Calculated properties

Q: What does HISS give for an N dangling bond (backed by two Si and one Ga) with added H near the interface of Si3N4 on the polar faces of GaN (interface 1, GaN (0001) (Ga face)/amorphous Si3N4, d = 1.4 Å into the Si3N4) (remark: one site in one model; shallow levels aren't counted; a lower structure may be missing)?
A: The stable charge across the gap of GaN is 0.00 e.

Task: estimate the DFT (r2SCAN) result for an N vacancy with added O near the interface of pseudomorphic Al0.25Ga0.75N on GaN(0001) (d = 1.6 Å into GaN, interface 1: Ga-polar GaN(0001)/Al0.25Ga0.75N) (remark: one site in one model; shallow levels aren't counted).
Answer: stable charge across the gap of GaN 1 e